Calculated properties

crystal	case	functional	remark	result
iron substituting for gallium at the 180-degree domain wall on (21-30) in wurtzite GaN	IDB* inversion domain boundary, kinks every 2½ unit cells, wall step by motion of these kinks, defect charge 0, 1 defect per 87 Å² of wall	LDA on r2SCAN+rVV10 geometries	not checked against measurements	energy barrier for the domain wall to step through the defect in the easier direction 0.998 eV; energy barrier for the DW to step through the point defect, hard direction of motion 1.000 eV; largest overall uphill energy for the domain wall to get past the defect, easier of the two directions 1.245 eV; maximum cumulative energy rise as the domain wall passes the defect, harder direction 1.245 eV; domain-wall motion barrier without the defect, for the same wall area 1.146 eV
zirconium substituting for zinc at the 180-degree domain wall on (21-30) in wurtzite ZnO	IDB* inversion domain boundary, kinks every 2½ unit cells, wall step by motion of these kinks, defect charge +2, 1 defect per 89 Å² of wall	r2SCAN on r2SCAN+rVV10 geometries	not checked against measurements; uncorrected for its images' field, which can attract the wall	energy barrier for the domain wall to step through the defect in the easier direction 0.087 eV; energy barrier for the DW to step through the point defect, hard direction of motion 0.089 eV; largest overall uphill energy for the domain wall to get past the defect, easier of the two directions 0.743 eV; maximum cumulative energy rise as the domain wall passes the defect, harder direction 0.744 eV
vacancy of oxygen at the 180-degree domain wall on (010) in polar orthorhombic (Pca21) HfO2	no sign change of the tetragonal X_2⁻ mode, polar layers in register, net charge 0, defect at fractional position (0.25, 0.75, 0.25) of the nonpolar parent, O site with CN = 3, wall area 53 Å² per defect, wall migration by the shift-inside path (O stays in its cation tetrahedron)	LDA on r2SCAN+rVV10 geometries	not checked against measurements; may be far too low, as this method favours a form midway through the step	energy barrier for the domain wall to step through the defect in the easier direction 0.100 eV; energy barrier for the DW to step through the point defect, hard direction of motion 0.100 eV; domain-wall motion barrier without the defect, for the same wall area 0.191 eV
germanium substituting for gallium at the 180-degree domain wall on (21-30) in wurtzite GaN	IDB* inversion domain boundary, kinks every 2½ unit cells, wall step by motion of these kinks, defect charge +1, 1 defect per 87 Å² of wall	r2SCAN on r2SCAN+rVV10 geometries	not checked against measurements; uncorrected for its images' field, which can attract the wall	energy barrier for the domain wall to step through the defect in the easier direction 1.340 eV; energy barrier for the DW to step through the point defect, hard direction of motion 1.341 eV; largest overall uphill energy for the domain wall to get past the defect, easier of the two directions 1.341 eV; maximum cumulative energy rise as the domain wall passes the defect, harder direction 1.403 eV
N on the O sublattice at the 180° domain boundary on (010) in polar orthorhombic HfO2 (Pca2_1, No. 29)	with the tetragonal pattern kept and the polar layers in register, at +1% biaxial strain across the polar axis, charge -1, defect at (0.25, 0.75, 0.25) of the non-polar parent's cell, 3-fold O site, one defect per 53 Å² of wall, wall moving with oxygen staying in its cation tetrahedron	r2SCAN+rVV10	not checked against measurements; uncorrected for its images' field, which can attract the wall	energy barrier for the domain wall to step through the defect in the easier direction 0.061 eV; energy barrier for the DW to step through the point defect, hard direction of motion 0.063 eV; largest overall uphill energy for the domain wall to get past the defect, easier of the two directions 0.399 eV; maximum cumulative energy rise as the domain wall passes the defect, harder direction 0.400 eV